crystal	space group	functional	formation energy [eV/atom]
monoclinic CaNb4O8	Cm, no. 8	r²SCAN	-2.88
pseudobrookite-type Ga2TiO5	-	r²SCAN	-2.51